Simulation summary

- ordered Cs0.5Rb0.5BrCl2 (R-3m): r2SCAN+rVV10 energy of formation -1.4 eV per atom
- Co2Al2Si (P-3m1): RPA@PBEsol (remark: doubtful: it includes the strain energy of another functional's geometry) energy of formation -0.4 eV per atom
- MnRh2Ga (Fm-3m): MACE-MPA-0 (machine-learned potential) energy of formation -0.6 eV per atom
- MgHg5Te6 (P3m1): PBEsol energy of formation -0.3 eV per atom